According to HSE06, Ba2InNbO6 (Fm-3m) (carriers: electrons) has a minimum vertical separation between the two lowest conduction bands near the CBM (HSE06, up to 5 eV) of 0.00 eV. At the HSE06 level, KZnAs (No. 187) shows a minimum vertical separation between the two lowest conduction bands near the CBM (HSE06, up to 5 eV) of 1.75 eV. At the HSE06 level, Ag$_2$CrCl$_6$ (No. 2) (remark: without spin-orbit coupling) shows a minimum vertical separation between the two lowest conduction bands near the CBM (HSE06, up to 5 eV) of 2.48 eV and a HSE06 mean in-plane electron mass m*$_∥$ of 2.43 mₑ. According to HSE06, Ag$_2$BeGeSe$_4$ (No. 82) has a minimum vertical separation between the two lowest conduction bands near the CBM (HSE06, up to 5 eV) of 1.33 eV. At the HSE06 level, AgAl$_3$As$_2$Se$_2$ (No. 115) shows a minimum vertical separation between the two lowest conduction bands near the CBM (HSE06, up to 5 eV) of 0.11 eV.